La2LuScO6 in P-6m2, chlorine dopant on an oxygen site (next to 3 Lu), 1 of 24 replaced by DD-r2SCANH (remark: doubtful: the cell, or its vacuum, may be too small for this result) => calculated largest E_g near the Fermi energy 2.833 eV, calculated energy separation between the highest filled and lowest empty states 2.833 eV